Calculated properties

Compound & Functional & Remark & Segregation energy from its most stable site in bulk Rh (negative if bound) [eV] \\
\hline
grain boundary diffusion of Cl along the Σ3(112)[1-10] symmetric tilt boundary of fcc Rh & RPBE & the same calculation in r2SCAN missed its lab check & -1.03 \\